Simulation summary

Task: estimate the transition-state theory on optB88-vdW//r2SCAN+rVV10 result for the reaction O-H* + HfCp(NMe2)3 → O-Hf(C5H5)(NMe2)2* + HNMe2 (HfCp(NMe2)3 = (cyclopentadienyl)tris(dimethylamido)hafnium) at a full inhibitor layer of ethanol (bound by EtOH + OH* → C2H5O* + H2O; 5.9 per nm²) on amorphous HfO2 surface bearing 6.7 OH groups per nm² (1.19 nm² supercell, gas pressure 10 Pa) (remark: not checked against measurements; a surface atom is drawn up, over an unknown barrier; an unconfirmed saddle; one patch of a glass that a learned potential made; with estimated vibrations).
Answer: common logarithm of the net per-site reaction rate in s⁻¹ at 150 °C, competition from other reactions ignored -24.2, common logarithm of the net per-site reaction rate in s⁻¹ at 250 °C, competition from other reactions ignored -20.9 and common logarithm of the net per-site reaction rate in s⁻¹ at 350 °C, competition from other reactions ignored -18.7

Q: What does transition-state theory on r2SCAN+rVV10 give for the reaction C6H13S* → C6H13* + S* at a full inhibitor layer of hexanethiol (bound by HexSH → C6H13S* + ½ H2; 6.1 per nm²) on bare tungsten(110) (1.48 nm² surface unit cell) (remark: this method missed its lab check on layers' densities and losses; the loss may only thin the layer; the product can fall back, so it assumes a further step that takes 1 s; the products may lie far above their lowest places; the reference surface relaxed to a lower form)?
A: The common logarithm of the net per-site reaction rate in s⁻¹ at 150 °C, competition from other reactions ignored is 1.4, the common logarithm of the net per-site reaction rate in s⁻¹ at 250 °C, competition from other reactions ignored is 1.2, the common logarithm of the net per-site reaction rate in s⁻¹ at 350 °C, competition from other reactions ignored is 1.0 and the common logarithm of the net per-site reaction rate in s⁻¹ at 450 °C, competition from other reactions ignored is 0.8.

Task: estimate the transition-state theory on rev-vdW-DF2//r2SCAN+rVV10 result for the reaction O-H* + CoCp2 → O-Co(C5H5)* + CpH (CoCp2 = bis(cyclopentadienyl)cobalt) on amorphous Al2O3 surface bearing 7.2 OH groups per nm² (1.11 nm² supercell, gas pressure 10 Pa) (remark: this method missed its lab check on sticking probabilities; a spin crossing wasn't calculated; its electronic state is in doubt; one patch of a glass that a learned potential made; the slab has a lower form).
Answer: common logarithm of the net per-site reaction rate in s⁻¹ at 150 °C, competition from other reactions ignored -13.1, common logarithm of the net per-site reaction rate in s⁻¹ at 250 °C, competition from other reactions ignored -9.9, common logarithm of the net per-site reaction rate in s⁻¹ at 350 °C, competition from other reactions ignored -7.7 and common logarithm of the net per-site reaction rate in s⁻¹ at 450 °C, competition from other reactions ignored -6.1

Q: What does transition-state theory on ωB97M-V//r2SCAN+rVV10 give for the reaction AlH3(NMe3) → AlH3* + NMe3 (AlH3(NMe3) = trihydrido(trimethylamine)aluminium) on methylated a-SiO2 (SiOCH model) with 2.8 Si-CH3 and 1.4 OH per nm² (1.45 nm² supercell, gas pressure 10 Pa) (remark: r2SCAN+rVV10 missed its lab check on sticking probabilities; one patch of a glass that a learned potential made; the saddle may be that of another motion; the slab may have a lower form; with estimated vibrations)?
A: The common logarithm of the net per-site reaction rate in s⁻¹ at 150 °C, competition from other reactions ignored is -2.5, the common logarithm of the net per-site reaction rate in s⁻¹ at 250 °C, competition from other reactions ignored is -1.8, the common logarithm of the net per-site reaction rate in s⁻¹ at 350 °C, competition from other reactions ignored is -1.5 and the common logarithm of the net per-site reaction rate in s⁻¹ at 450 °C, competition from other reactions ignored is -1.3.

Task: estimate the transition-state theory on rev-vdW-DF2//r2SCAN+rVV10 result for the reaction MoF6 → MoF5* + F* at a full inhibitor layer of acetic acid (bound by AcOH + NH2* → C2H3O2* + NH3; 4.3 per nm²) on amorphous Si3N4 with 4.3 NH2 and 4.3 NH per nm² (1.16 nm² cell, gas at 10 Pa) (remark: not checked against measurements; from a constrained structure, not a true saddle; its edge-sharing tetrahedra may be unusually reactive; one patch of a glass that a learned potential made; the product can fall back, so it assumes a further step that takes 1 s; the slab has a lower form; with estimated vibrations).
Answer: common logarithm of the net per-site reaction rate in s⁻¹ at 250 °C, competition from other reactions ignored -6.9, common logarithm of the net per-site reaction rate in s⁻¹ at 400 °C, competition from other reactions ignored -8.4 and common logarithm of the net per-site reaction rate in s⁻¹ at 550 °C, competition from other reactions ignored -9.3

Task: estimate the transition-state theory on r2SCAN+rVV10 result for the reaction HfCl4 → HfCl3* + Cl* at a full inhibitor layer of trimethoxy(propyl)silane (bound by Si(nPr)(OMe)3 → SiC6H15O3* + ½ H2; 1.9 per nm²) on bare Ru(0001) (1.57 nm² cell, gas at 10 Pa) (remark: not checked against measurements; from a constrained structure, not a true saddle; the inhibitors move aside, over an unknown barrier; the top may be a constrained point on the way into the layer; with estimated vibrations).
Answer: common logarithm of the net per-site reaction rate in s⁻¹ at 150 °C, competition from other reactions ignored 3.0, common logarithm of the net per-site reaction rate in s⁻¹ at 250 °C, competition from other reactions ignored 2.5 and common logarithm of the net per-site reaction rate in s⁻¹ at 350 °C, competition from other reactions ignored 2.2

Task: estimate the transition-state theory on rev-vdW-DF2//r2SCAN+rVV10 result for the reaction [C6H5S]* + Ru(tmm)(CO)3 → [C6H5S]Ru(tmm)(CO)2* + CO (Ru(tmm)(CO)3 = tricarbonyl(trimethylenemethane)ruthenium) at a full inhibitor layer of benzenethiol (bound by PhSH → C6H5S* + ½ H2; 2.8 per nm²) on pristine TiN(100) (1.78 nm² supercell, gas pressure 10 Pa) (remark: not checked against measurements; a higher saddle may lie on the way; a spectator ligand has slipped on or left its metal; an unconfirmed saddle; its electronic state is in doubt; the separated products may be too high; with estimated vibrations).
Answer: common logarithm of the net per-site reaction rate in s⁻¹ at 150 °C, competition from other reactions ignored -15.5, common logarithm of the net per-site reaction rate in s⁻¹ at 250 °C, competition from other reactions ignored -13.0 and common logarithm of the net per-site reaction rate in s⁻¹ at 350 °C, competition from other reactions ignored -11.3

Task: estimate the transition-state theory on HSE06-D3(BJ)//r2SCAN+rVV10 result for the reaction C3H9OSi* + H* → C3H10OSi at a full inhibitor layer of (dimethylamino)trimethylsilane (bound by SiMe3(NMe2) + H* → SiC3H9* + C2H7N; 2.5 per nm²) on amorphous Si2N2O surface terminated with 1.7 NH2, 3.4 OH and 3.4 NH groups per nm² (1.18 nm² surface unit cell) (remark: r2SCAN+rVV10 missed its lab check on layers' densities and losses; an upper limit; from a constrained structure, not a true saddle; its edge-sharing tetrahedra may be unusually reactive; one patch of a glass that a learned potential made; the loss may only thin the layer; the slab has a lower form; with estimated vibrations).
Answer: common logarithm of the net per-site reaction rate in s⁻¹ at 150 °C, competition from other reactions ignored -31.7, common logarithm of the net per-site reaction rate in s⁻¹ at 250 °C, competition from other reactions ignored -23.1, common logarithm of the net per-site reaction rate in s⁻¹ at 350 °C, competition from other reactions ignored -17.2 and common logarithm of the net per-site reaction rate in s⁻¹ at 450 °C, competition from other reactions ignored -12.9